Tl2SbBi (#123), at 6 GPa; r2SCAN+D3(BJ) (remark: doubtful); density of states at the Fermi level 0.440 states/eV per atom; mean Fermi velocity 7.323 10⁵ m/s
PbSrZr2O6 (P4/mmm), at 3 GPa; PBE; lattice constant a 4.152 Å; lattice constant c 8.309 Å; density 6.646 g/cm³; mean distance to the nearest neighbour 2.243 Å; shortest distance from Zr to its first shell of neighbours 2.068 Å; longest distance from Zr to its first shell of neighbours 2.086 Å